Computed values

formula  functional  work of separation [J/m²]  shortest distance across [Å]  interface dipole [eV]
hexagonal Al5C3N (0001) covered by trigonal CaMg2As2 (0001)  r2SCAN+rVV10  0.693  2.43  0.175